Calculated properties

Compound & Symmetry & System & Method & Remark & Energy relative to the Pm$\bar{3}$m phase [meV/atom] \\
\hline
LaSb & F$\bar{4}$3m & - & vdW-DF & doubtful: it includes the strain energy of another functional's geometry & 177.1 \\
MgSc3O & Cmmm & - & optB88-vdW & doubtful: it includes the strain energy of another functional's geometry & 19.66 \\
orthorhombic CsPbBr$_{3}$ & Pnma & - & PBEsol & - & -21.00 \\
PuSb & P4/mmm & - & HSE06 & doubtful: it includes the strain energy of another functional's geometry & -28.65 \\
VPt$_{3}$ & P6$_{3}$/mmc & - & LDA & doubtful: it includes the strain energy of another functional's geometry & -58.13 \\
PuS & P6$_{3}$/mmc & optimized from the NiAs prototype & LDA & doubtful: it includes the strain energy of another functional's geometry & -61.71 \\
PbHfS$_{3}$ & R$\bar{3}$c & - & PET-OMat-S (machine-learned potential) & - & -138.3 \\
Pd$_{3}$Al & I4/mmm & - & N12-SX & doubtful: it includes the strain energy of another functional's geometry & 4.60 \\